Calculated properties

Crystal & Case & Theory & Remark & ΔG‡ at 25 °C (maximum rise in G from the reactants or any prior minimum) [kJ/mol] & Base-10 logarithm of the per-bond Eyring rate in s⁻¹ at 25 °C and an etchant concentration of 1 mol L⁻¹ \\
\hline
rupture of the Si–Ge bond of SiH2(GeH3)-GeH3 (a molecular model of SiGe) on water attack assisted by 1,2-diaminoethane in aqueous medium & 3 further explicit waters, etchant at 1 mol/L, associative path & ωB97M-V/C-PCM//B3LYP-D4 & this method missed its lab check; ωB97M-V's barriers for Ge and SiGe are far above those from measured etch rates & 68.8 & 0.7 \\